The reaction Hf(OCH3)3* + F* + CH3OH(g) → Hf(OCH3)4* + HF(g) at a top Hf atom (originally bonded to 6 F) on (-111) surface of HfF4 (1.78 nm² cell) was studied in HSE06-D3(BJ)//r2SCAN+rVV10 (remark: not checked against measurements; a state may be metastable), where its reaction energy of the ligand's uptake equals 0.47 eV.